First-principles data

| Compound | Case | Functional | Remark | Decadic logarithm of the kinetic prefactor in s⁻¹ with the zero-point vibrational term at 25 °C | log₁₀ k (k in s⁻¹, from the reactant complex, 400 °C) | Base-10 logarithm of the per-bond reaction rate in s⁻¹ under equilibrium with the gas phase (p = 1 bar, T = 400 °C) | Decadic logarithm of the kinetic prefactor in s⁻¹ with the zero-point vibrational term at 400 °C | log₁₀ k (k in s⁻¹, from the reactant complex, 900 °C) | Base-10 logarithm of the per-bond reaction rate in s⁻¹ under equilibrium with the gas phase (p = 1 bar, T = 900 °C) |
|---|---|---|---|---|---|---|---|---|---|
| hydrogen-free a-SiOC containing 9 at.% carbon (Si42C10O64 cell) | reaction Si-O + HBr → Si-Br + H-O of one molecule with one Si-O bond, at one 1.66 Å bond picked as typical, with the attacked Si bonded to 3 O and 1 C, and the leaving O to 2 Si at an angle of 129° to the bond | transition-state theory on r²SCAN+rVV10 | not checked against measurements; the glass is a bond-switching model; rough, as the saddle's unstable mode wasn't resolved; the attacked bond doesn't fully break; no tunnelling or back reaction | 10.6 | -4.7 | -8.8 | 11.1 | 2.2 | -2.9 |